First-principles data

With HSE06, we obtain for LaInCu2Te4 (P2/m) a calculated VBM–CBM gap of 0.48 eV.
Calculations on Sc4ZrN5 (I4/m) ((100) in-plane biaxial strain of -0.5%) with r2SCAN+SOC yield a calculated VBM–CBM gap of 0.00 eV.
In the lab, unstrained NaCl (Fm-3m) shows a band gap of 8.6 eV (298 K). With HSE06, we obtain for sodium chloride (R3m) ((11-20) in-plane biaxial strain of +1.5%) a calculated VBM–CBM gap of 6.23 eV.
Calculations on SrPtBr6 (R-3m) with r2SCAN yield a calculated VBM–CBM gap of 1.19 eV.
Calculations on Mg7Tl (P-6m2) with HSE06 yield a calculated VBM–CBM gap of 0.00 eV.
With TM, we obtain for ordered Sr0.5Ca0.5HfO3 (Pmn2_1) a calculated VBM–CBM gap of 4.48 eV.
With HSE06, we obtain for BaScGeF (P4/nmm) a calculated VBM–CBM gap of 1.40 eV.
Calculations on SrMnGe (P4/nmm) with PBEsol yield a calculated VBM–CBM gap of 0.00 eV.
With DD-r2SCANH, we obtain for C7H5Br2NO2 (P-1) (-3% axial strain in the [001] direction) a calculated VBM–CBM gap of 5.02 eV.
In the lab, SnO2 (rutile, P42/mnm) shows a band gap of 3.7 eV. Calculations on tin dioxide (Fd-3m) with DD-r2SCANH yield a calculated VBM–CBM gap of 5.07 eV.
Calculations on Y2NiPdSn (Imm2) with r2SCAN+rVV10 yield a calculated VBM–CBM gap of 0.00 eV.
With GLLB-SC, we obtain for BeHgZnCdS4 (Cm) a calculated VBM–CBM gap of 2.34 eV.
Calculations on Ca6Si2NF (Fm-3m) with LAK yield a calculated VBM–CBM gap of 0.53 eV.
With r2SCAN+rVV10, we obtain for NiPt3O8 (P-3m1) ((0001) in-plane biaxial strain of +0.75%) a calculated VBM–CBM gap of 0.80 eV.
Calculations on Nb4CoPt3Si4 (Pm) (constrained to the Nb4CoPt3Ge4 lattice) with PBEsol yield a calculated VBM–CBM gap of 0.00 eV.
Calculations on C2N2S (Cmce) with HSE06+D3 yield a calculated VBM–CBM gap of 5.21 eV.